DFT results

Calculations on P on C's site next to interstitial O in 4H-SiC (space group P63mc) (4H polytype, charge 0, spin 1/2, on the quasi-cubic site of C, about C1 symmetry) with HSE06 (remark: this charge is never the stable one; probably depends on the cell's size; sensitive to the k-mesh) yield a total carbon spin population of 0.28 electrons, a total oxygen spin population of 0.02 electrons, a total phosphorus spin population of 0.05 electrons and a total silicon spin population of 0.65 electrons.